DFT results

Crystal  Space group  Theory  Volume per atom [A^3/atom]
Y₂Pd₁₂BiSb  I4/mmm, No. 139  r²SCAN  17.0
CoAgCu₄  P4mm, No. 99  GGA-PBEsol  12.1
ordered In₀.₅Al₀.₅Se₀.₃₇₅S₀.₆₂₅  Pm, No. 6  rev-vdW-DF2  25.3
CaPb2SnTe3S  Pm  GGA-PBEsol  30.7